First-principles data

Mn4Si7 (space group P-4c2), no spin; DFT (r2SCAN); theoretical energy gap: 1.00 eV; vs experiment: Mn4Si7 (P-4c2): band gap 0.6 eV (from intrinsic conduction above 500 C, compositions MnSi1.73 to MnSi1.75)
CoMn3Th2 (space group P63/mmc); DFT (r2SCAN); theoretical energy gap: 0.00 eV
CoNi4GeO8 (space group F-43m); hybrid DFT (HSE06); theoretical energy gap: 1.49 eV
Pt2NiCo5 (space group P4/mmm); DFT (r2SCAN); theoretical energy gap: 0.00 eV
OsWSi3 (space group I4mm); DFT (r2SCAN); theoretical energy gap: 0.00 eV
InHgAg2 (space group Pmmn); r²SCAN+rVV10; theoretical energy gap: 0.00 eV
TiGeF8 (space group R-3); hybrid DFT (HSE06); theoretical energy gap: 6.14 eV
GeS4 (space group P21/c), spin polarisation off; r²SCAN+rVV10; theoretical energy gap: 2.60 eV
Ti3MgSe6 (space group P21/m); r²SCAN+rVV10; theoretical energy gap: 0.00 eV
ThNi2Pt3 (space group P6/mmm); DFT (r2SCAN); theoretical energy gap: 0.00 eV
VO2 (space group C2/c); r²SCAN+U; theoretical energy gap: 0.72 eV; vs experiment: VO2 (monoclinic): band gap 0.7 eV (semiconducting phase below 68 C)
NbScCa2O6 (space group P21/c); hybrid DFT (HSE06); theoretical energy gap: 4.91 eV
Cu7Hf2 (space group P3m1), spin polarisation off; DFT (r2SCAN); theoretical energy gap: 0.00 eV
Ca3C3Se (space group P-6m2); hybrid DFT (HSE06); theoretical energy gap: 1.93 eV
Zr2WN4 (space group Cmmm); DFT (r2SCAN); theoretical energy gap: 0.00 eV
BeIrRuMn (space group P4mm); r²SCANh; theoretical energy gap: 0.00 eV
chalcopyrite SnMgP2, start: r²SCAN; GW (G₀W₀@r²SCAN); theoretical energy gap: 2.29 eV
InSrSbO5 (space group P212121), spin polarisation off; DFT (r2SCAN); theoretical energy gap: 1.96 eV
Ge2B2O7 (space group C2); hybrid DFT (HSE06); theoretical energy gap: 6.41 eV
HBO2 (space group Pca21); hybrid DFT (HSE06); theoretical energy gap: 9.43 eV
IrAcP (space group P213); hybrid DFT (HSE06); theoretical energy gap: 0.00 eV
Li4NbO5 (space group C2/c); hybrid DFT (HSE06); theoretical energy gap: 2.71 eV
Mo2WN6 (space group R32); hybrid DFT (HSE06); theoretical energy gap: 1.28 eV
MoLi4O5 (space group P-1); hybrid DFT (HSE06); theoretical energy gap: 4.20 eV
ilmenite-type CaPbO3 (space group R-3); hybrid DFT (HSE06); theoretical energy gap: 2.81 eV
MnLi3O4 (space group Pmn21); r²SCAN+U; theoretical energy gap: 2.12 eV
Th2NdSb3Te (space group Cc); hybrid DFT (HSE06) (remark: 4f levels left out); theoretical energy gap: 0.29 eV
MnScTiO5 (space group P21/c); r²SCAN+U; theoretical energy gap: 1.63 eV
Ni2Sr2KO6 (space group C2/c); r²SCANh; theoretical energy gap: 2.01 eV
In2TlCs2 (space group I4/mmm); r²SCAN+rVV10; theoretical energy gap: 0.22 eV
Sn16Cu17 (space group P-6m2); DFT (r2SCAN); theoretical energy gap: 0.00 eV
WY2BaTe6 (space group P-3m1); DFT (r2SCAN); theoretical energy gap: 0.00 eV